DFT results

V4Rh [C2/m] / DFT-r2SCAN / bulk modulus 221 GPa
MnCr<sub>2</sub>MoO<sub>8</sub> (manganese chromium molybdenum oxide) [Cmmm, orthorhombic] / r²SCAN+U (remark: metallic, and in good metals electrons carry most of the heat) / bulk over shear modulus 2.09 / longitudinal sound speed 8.46 km/s / transverse sound speed 4.58 km/s / mean sound speed 5.11 km/s / Debye temperature 705 K / minimum lattice thermal conductivity 2.1 W/(m K)
Hf-Rh-Al compound HfRh<sub>5</sub>Al<sub>4</sub> [P4/mmm, tetragonal] / DFT-r2SCAN / mean Bader charge (Hf) 1.56 e / mean Bader charge (Rh) -1.96 e / mean Bader charge (Al) 2.06 e
Eu-Gd-Al compound Eu<sub>3</sub>GdAl<sub>8</sub> [R3m, rhombohedral] / DFT-r2SCAN / plasma frequency 2.69 eV / rms Fermi velocity 3.24 ×10⁵ m/s / resistivity times mean free path 23.4 ×10⁻¹⁶ Ω m² / lowest plasma frequency 1.71 eV / highest plasma frequency 3.06 eV / resistivity times mean free path along best axis 18.6 ×10⁻¹⁶ Ω m²
Pt<sub>5</sub>Ge<sub>2</sub> (platinum germanide) [P4/mmm, tetragonal] / DFT-r2SCAN (remark: metallic, and in good metals electrons carry most of the heat) / bulk over shear modulus 3.17 / longitudinal sound speed 4.26 km/s / transverse sound speed 2.01 km/s / mean sound speed 2.26 km/s / Debye temperature 269 K / minimum lattice thermal conductivity 0.73 W/(m K)
C₁₀H₁₀AgN₃O₅ [P-1] / r²SCAN+rVV10 / electron density of states mass 2.3 m_e / effective density of conduction states at 300 K 8.5e+19 per cm³ / distance to the next conduction band 0.21 eV / hole mass 7.9 m_e / hole density of states mass 8.3 m_e / effective density of valence states at 300 K 6.1e+20 per cm³
CaCuGa6 [P4/mmm] / DFT-r2SCAN (remark: metallic, and in good metals electrons carry most of the heat) / bulk over shear modulus 2.66 / longitudinal sound speed 4.26 km/s / transverse sound speed 2.13 km/s / mean sound speed 2.39 km/s / Debye temperature 270 K / minimum lattice thermal conductivity 0.68 W/(m K)
C<sub>12</sub>H<sub>16</sub>Br<sub>2</sub>CuN<sub>8</sub> [C2/c, monoclinic] / r²SCAN+rVV10 / electrons per atom (filled shells, H 1s) 0.6 / band centre from the valence band top (filled shells, H 1s) -7.27 eV / electrons per atom (filled shells, Br 4p) 5.7 / band centre from the valence band top (filled shells, Br 4p) -1.02 eV
LiBa<sub>2</sub>PuO<sub>6</sub> (lithium barium plutonium oxide) [Fm-3m, cubic] / DFT-r2SCAN / electron density of states mass 23 m_e / effective density of conduction states at 300 K 2.8e+21 per cm³ / distance to the next conduction band of its spin 0.00 eV / hole mass 5.8 m_e / hole density of states mass 12 m_e / effective density of valence states at 300 K 1e+21 per cm³
Sc<sub>4</sub>SnGeN [Cmcm, orthorhombic] / DFT-r2SCAN / mean Bader basin volume (Sc) 11.8 Å³ / mean Bader basin volume (Sn) 39.1 Å³ / mean Bader basin volume (Ge) 35.7 Å³ / mean Bader basin volume (N) 13.8 Å³
Ba3LaAl2O8 [P2/c] / DFT-r2SCAN / largest spin moment within a sphere 0.40 μB
Sr2InGe2 [P4/mbm] / DFT-r2SCAN (remark: metallic, and in good metals electrons carry most of the heat) / bulk over shear modulus 1.35 / longitudinal sound speed 4.01 km/s / transverse sound speed 2.45 km/s / mean sound speed 2.71 km/s / Debye temperature 267 K / minimum lattice thermal conductivity 0.55 W/(m K)